Simulation summary

A (100) film of IrB (about 8 Å thick) was studied in TM (remark: doubtful), where its DOS near EF (about ±0.2 eV) equals 0.489 states/eV per atom.
Within PBEsol, Y_Sc in ScTiCo2 in P4/mmm, #123 (1/8 substitution) is found to have a DOS near EF (about ±0.4 eV) of 0.816 states/eV per atom, a spin polarization near the Fermi level of 7.51 %, a total spin magnetic moment of the cell of 6.76 μ_B and a largest atomic spin magnetic moment of 0.571 μ_B.
The (010) face of Hf5Zr2N2 in C2/m, #12 (8.8 Å thin film) was studied in PBEsol, where its work function equals 3.5 eV.
The (10-10) surface of LaNi2Ga in P63/mmc (3.6 Å film) was studied in r2SCAN+rVV10, where its work function equals 3.1 eV.